GGA-PBEsol predicts that RuNiAl2 (space group P4/mmm) has a near-Fermi-level density of states (DOS, window half-width ≈ 0.2 eV) of 0.350 states/eV per atom and a mean magnitude of the group velocity on the Fermi surface of 5.341 10⁵ m/s.
GGA-PBE gives PdCoSi2 (space group P4/mmm) a near-Fermi-level density of states (DOS, window half-width ≈ 0.2 eV) of 0.705 states/eV per atom and a mean magnitude of the group velocity on the Fermi surface of 4.098 10⁵ m/s.
GGA-PBEsol gives AgCuAl2 (space group P4mm) (-1.5% uniaxial strain along [100]) a near-Fermi-level density of states (DOS, window half-width ≈ 0.2 eV) of 0.370 states/eV per atom and a tension-positive uniaxial stress of -1.593 GPa.
GGA-PBE gives Ni₂BaP₂ (space group I4/mmm) a near-Fermi-level density of states (DOS, window half-width ≈ 0.2 eV) of 0.737 states/eV per atom.
GGA-PBE gives Zr₂Hf₂Si₃Ge (space group Pm) (+1.2% equibiaxial strain in (001)) a near-Fermi-level density of states (DOS, window half-width ≈ 0.2 eV) of 0.268 states/eV per atom.
GGA-PBEsol predicts that NbBSi2 (space group R3m) (+3% biaxial strain in the (0001) plane, other dimensions held) has a near-Fermi-level density of states (DOS, window half-width ≈ 0.2 eV) of 0.454 states/eV per atom, a mean magnitude of the group velocity on the Fermi surface of 5.020 10⁵ m/s, a strain energy per atom of 24.04 meV atom⁻¹ and an average of the two in-plane principal stresses (tension taken as positive) of 9.119 GPa.
DFT-LDA predicts that CuAu I has a near-Fermi-level density of states (DOS, window half-width ≈ 0.2 eV) of 0.302 states/eV per atom and a mean magnitude of the group velocity on the Fermi surface of 10.72 10⁵ m/s.
DFT-LDA predicts that CsCl-type RhIn (space group Pm3̄m) has a near-Fermi-level density of states (DOS, window half-width ≈ 0.2 eV) of 0.575 states/eV per atom and a mean magnitude of the group velocity on the Fermi surface of 4.000 10⁵ m/s.
GGA-PBE gives Sn₂In₄Au₃ (space group P3̄m1) (uniaxially strained by +1.5% along [0001]) a near-Fermi-level density of states (DOS, window half-width ≈ 0.2 eV) of 0.372 states/eV per atom.
r2SCAN+rVV10 predicts that a sheet of VGe2As has a near-Fermi-level density of states (DOS, window half-width ≈ 0.2 eV) of 0.378 states/eV per atom.
SCAN gives La2MnAlO6 (space group P4/mmm) a near-Fermi-level density of states (DOS, window half-width ≈ 0.2 eV) of 0.080 states/eV per atom and a maximum atom-resolved spin moment of 3.652 μ_B.
PW91 predicts that TlErSe₂ (space group R3̄m) has a near-Fermi-level density of states (DOS, window half-width ≈ 0.2 eV) of 3.901 states/eV per atom, a mean magnitude of the group velocity on the Fermi surface of 0.428 10⁵ m/s, a spin polarization ratio near the Fermi energy of -96.41 % and a maximum atom-resolved spin moment of 2.614 μ_B.